DFT results

At the r²SCAN+rVV10 level, Ag4TeSe5 [P-1] shows a modulus of elasticity in shear of 7 GPa and a tensile modulus of 21 GPa.
At the r²SCAN level, NbTi3KO9 [Pmn21] shows a modulus of elasticity in shear of 49 GPa and a tensile modulus of 132 GPa.